Simulation summary

[ωB97M-V//ωB97X-D3(BJ)] the gas-phase dissociative ionization e⁻ + AsH(OMe) → AsH + OCH3⁺ (rearranged) + 2 e⁻ (remark: not checked against measurements): thermochemical reaction threshold ΔE(0 K) = 9.93 eV
[DFT-r2SCAN] a-InGaZnO₄ obtained at a quenching rate of 3 K ps⁻¹, O atom (bonded to 2 Ga and 1 Zn; 2.84 Å from the defect) at an O vacancy holding one H (charge +1; as H on metal; the missing O was bonded to 1 In, 1 Ga and 2 Zn; nearest metals Ga at 1.9 Å, Zn at 2.1 Å, Zn at 2.5 Å, In at 2.6 Å and Ga at 3.5 Å) (remark: not checked against measurements; a learned potential made the glass; without the cell's charged background, about 0.2 eV higher per unit of positive charge; with the core hole its sign may differ): initial-state O 1s core-level shift (CLS) from the mean O binding energy in the defect-free film = 0.24 eV, initial-state contribution to the O 1s binding energy shift, referenced to the same atom with no defect present = 0.06 eV
[DFT-r2SCAN] Pca21-phase HfO₂ doped with 12.5% Gd and 6.25% Si (cation-site basis) and containing 3.12% compensating O vacancies (O-site basis), stress-free, one quasi-random Hf26Gd4Si2O62 cell (remark: not checked against measurements; the polar phase is strongly distorted): unit-cell parameter a = 5.319 Å, lattice parameter b = 5.085 Å, c = 5.127 Å
[CCSD(T)//PBE0-D3(BJ)] the gas-phase reaction Cu(nacnac)(N2) → Cu(nacnac) + N2, nacnac: N,N'-dimethyl-2,4-pentanediiminato: bond dissociation enthalpy (BDE) at 298 K = 47.2 kJ/mol
[ωB97M-V//r2SCAN+rVV10] F-terminated m-ZrO₂(-111) (18.0 F nm⁻²), reaction Zr* + 4 F* + Hhfac(g) → Zr vacancy + ZrF3(hfac)(g) + HF(g) at a top Zr atom (originally bonded to already come out onto the surface, 6.4 Å from its site, and has 6 F), in a rebuilt form of the surface, 1.33 nm² cell (remark: r2SCAN+rVV10 missed its lab check on which materials etch; the surface has many rebuilt forms, and lower ones may exist; the surface is metastable, as it has a lower form): overall reaction energy, normalised to the number of atoms removed = 2.41 eV
[TASK] interstitial H near the interface of SiO2 on Si(001) (model 3), 8.3 Å into the Si from interface 1, bonded to 2 Si at charge +1, bonded to 1 Si at charge -1 (remark: one site in one model; the same calculation in HSE06 missed its lab check): effective correlation energy U_eff at charge state 0 = -0.09 eV
[r2SCAN on r2SCAN+rVV10 geometries] amorphous Si₄₀O₄₀N₁₈C₁₀H₁₄ cell representing SiOCN with 11 at.% H, reaction Si-N + H2O → Si-OH + H-N of one molecule with one Si-N bond, at one 1.68 Å bond picked for a low transition state, with the attacked Si bonded to 3 O and 1 N, and the leaving N to 1 H and 2 Si at angles of 118° and 125° to the bond (remark: barely checked against measurements; the glass is a bond-switching model; probably about 0.2 eV too low, to judge by coupled cluster on molecules; the attacked bond doesn't fully break): relative TS energy ΔETS (w.r.t. the gas-phase reactant and guest-free glass) = 0.33 eV, barrier height from the molecule's lowest-energy configuration adjacent to the bond = 0.80 eV
[DFT (LDA)] 4-layer stack of InSe in AbbA BccB AbbA BccB stacking, sites lettered from the bottom, anions in capitals, in an applied vertical field D/ε0, positive upward, atoms held fixed, steps are vacuum above minus below, without the applied field's own drop (remark: not checked against measurements): step in electrostatic potential at an applied E-field of 2 V nm⁻¹ = 5856.5 mV